DFT results

- cubic Ta3W5 (space group Im-3m, no. 229), O(i) center: r2SCAN E_bind (single O interstitial) 1.48 eV, V(host + one O atom) − V(host) 8.3 Å3, change in total magnetic moment of the cell on adding one O atom 0.00 Bohr magnetons
- ErCu4Ag (space group F-43m), (311) surface: r2SCAN+rVV10 surface energy 1.8 J m⁻²
- hexagonal La3CuSiS7 (space group P6_3, no. 173), (20-21) surface plane: r2SCAN+rVV10 surface energy 0.9 J m⁻²
- orthorhombic perovskite YGaO3, (100) surface plane: r2SCAN+rVV10 surface energy 1.7 J m⁻²
- Mn2Co2GaGe (space group Pmc21), (001) surface: r2SCAN (remark: perhaps lowered by a distortion) surface energy 1.3 J m⁻²
- tetragonal Mg7Hg8GeSi16As32 (space group I-4, no. 82): r2SCANh calculated band gap Eg 0.6 eV
- CrB-type VB: r2SCAN+rVV10 net magnetic moment μ 0.0 Bohr magnetons per atom
- orthorhombic HfNbB3 (space group Cmcm, no. 63), (010) surface plane: r2SCAN r2SCAN molecular adsorption energy of H2O -1.12 eV
- La2Ti2SiO9 (space group C2/m): an optimally tuned hybrid (PBE-based, with a spin-orbit correction) min. direct gap minus Eg (optimally tuned hybrid DFT) 0.02 eV
- InGaO2 (space group R-3m): HSE06 formation energy per atom -1.5 eV atom⁻¹
- kesterite-type Ag2ZnGeS4: HSE06 formation energy E_f of the most favorable swap defect between two different elements 0.56 eV
- tetragonal YAgTe2 (space group P-42_1m, no. 113): a fit to the RPA's screening (on r2SCAN's bands) range-separation parameter μ 1.23 Å⁻¹
- tetragonal BaPbTi2O6 (space group P4mm, no. 99): HSE06 (remark: with spin-orbit coupling) formation energy ΔEcp relative to the most competing phases 42 meV atom⁻¹
- ScSnO (space group P4/nmm), (101) surface: PBEsol electron work function 4.0 eV
- tetragonal TlAgTe2 (space group P4/nmm, no. 129): HSE06 calculated band gap Eg 0.0 eV [observed: TlAgTe2 (phase not stated): band gap 0.6 eV]
- tetragonal BiCuOSe (space group P4/nmm, no. 129), (100) surface plane: r2SCAN surface energy 0.5 J m⁻²